DFT results

Q: What does r²SCAN give for the Mn 2p core level of Heusler Co2MnSi (space group Fm-3m) (reference: ferromagnetic MnP, in space group 62)?
A: The binding energy relative to the Fermi level is 638.42 eV, the XPS binding energy shift is -0.28 eV, the initial-state CLS is -0.88 eV and the final-state contribution to the core-level shift is 0.60 eV.

Q: What does r²SCAN give for the Mo 3d photoelectron line of δ3-MoN (reference: molybdenum, in space group 229)?
A: The binding energy relative to the Fermi level is 228.50 eV, the XPS binding energy shift is 0.60 eV, the initial-state CLS is 0.72 eV and the final-state contribution to the core-level shift is -0.12 eV.

Q: What does r²SCAN give for the N 1s photoelectron line of Ta$_{2}$CN (space group P4/mmm) (reference: TiN, in space group 225)?
A: The binding energy relative to the Fermi level is 398.30 eV, the XPS binding energy shift is 1.13 eV, the initial-state CLS is 1.11 eV and the final-state contribution to the core-level shift is 0.03 eV.

Task: estimate the HSE result for the In 3d5/2 photoelectron line of LaPdIn$_{2}$ intermetallic (space group Cmcm).
Answer: binding energy relative to the Fermi level 441.05 eV

Task: estimate the r²SCAN result for the Ge 3d photoelectron line of Mn$_{2}$CoGe (manganese cobalt germanide) (space group Imm2) (reference: germanium, in space group 227).
Answer: binding energy relative to the Fermi level 29.15 eV, XPS binding energy shift -0.21 eV, initial-state CLS 0.17 eV and final-state contribution to the core-level shift -0.38 eV

Task: estimate the r²SCAN result for the C 1s core level of Ti3AlC2 (space group P63/mmc) (reference: graphite, in space group 194).
Answer: binding energy relative to the Fermi level 281.57 eV, XPS binding energy shift -2.83 eV, initial-state CLS -1.61 eV and final-state contribution to the core-level shift -1.23 eV

Task: estimate the HSE result for the Al 2p3/2 core level of NiAl3 (space group Pnma).
Answer: binding energy relative to the Fermi level 72.72 eV

Task: estimate the r²SCAN result for the N 1s core level of TiTaN2 (space group P4/mmm) (reference: TiN, in space group 225).
Answer: binding energy relative to the Fermi level 397.90 eV, XPS binding energy shift 0.73 eV, initial-state CLS 0.72 eV and final-state contribution to the core-level shift 0.01 eV